Crystal, Space group, System, Theory, Remark, Result
Nb1 S7 Se1 W3, Pm, (001) plane strained biaxially by -1%, PBE+D3(BJ), "doubtful: the average over energy may be far from the value at the Fermi level itself, and can even change the other way", density of states within about 0.4 eV of the Fermi energy 0.238 states/eV per atom
ordered Ga₀.₅Al₀.₅As, Cm, -, TPSS, -, electron effective mass 0.08 mₑ
Cs2 Cu1 F6 Sb1, P4/mmm, -, DFT-PBEsol, -, D_calc 4.852 g/cm³; mean nearest-neighbour distance 2.328 Å; cell length a 4.374 Å; lattice parameter c 10.11 Å; average of the 6 shortest interatomic distances from the Sb site 2.170 Å
Sb1 Sc1 Se2 Te1, R3m, +0.75% strain applied along the [11̄00] axis, r²SCAN+rVV10, -, mean atomic volume 27 Å³ per atom
As1 Ga3 In1 N3, P3m1, -, PET-OMAD-S (machine-learned potential), -, Hill-averaged shear modulus GH 47.59 GPa; Young's modulus E in the Hill approximation 125.8 GPa; C11 172.7 GPa; C12 96.44 GPa; C13 72.30 GPa; C33 235.4 GPa
Ag3Zn3Ge2, Pmm2, +2.4% biaxial strain in the (001) plane, DFT-r2SCAN, -, longest Zn bond length in the first coordination shell 3.036 Å; strain perpendicular to the (001) plane -3.363 %
Mo2 W1, C2/m, -, DFT-r2SCAN, -, mean atomic volume 16 Å³ per atom
wurtzite cadmium(II) selenide, P6₃mc, "biaxially strained by +2.4% in the (0001) plane, cell otherwise fixed", DFT-PBE, without LO-TO splitting, maximum zone-center phonon frequency (no LO-TO splitting) 164 cm⁻¹